According to transition-state theory on rev-vdW-DF2//r²SCAN+rVV10 (no better than guessing on published processes), the initial uptake of bis(ethylcyclopentadienyl)ruthenium after the inhibitor 3-hexyne (100 Pa; a layer with a one-molecule gap in each cell wherever it stays) on Cu(111) (bare) versus SiOCH, represented by methylated amorphous SiO2 with 2.8 Si–CH3 and 1.4 OH per nm² (precursor at 10 Pa) (remark: this method missed its lab check on sticking probabilities; first steps on ideal surfaces, not a film's selectivity; one patch of a glass that a learned potential made; the limits are for a further step that takes 1 s or no time; the slab may have a lower form; this approach missed its lab check on selectivity; uptake on Cu(111) is rough; uptake on SiOCH may be too high) has a lower limit of log10 of the uptake rate on Cu(111) over that on SiOCH (150 °C) of 12.1, a lower limit of log10 of the uptake rate on Cu(111) over that on SiOCH (350 °C) of 8.9, a upper limit of log10 of the uptake rate on Cu(111) over that on SiOCH (150 °C) of 17.2 and a upper limit of log10 of the uptake rate on Cu(111) over that on SiOCH (350 °C) of 10.4.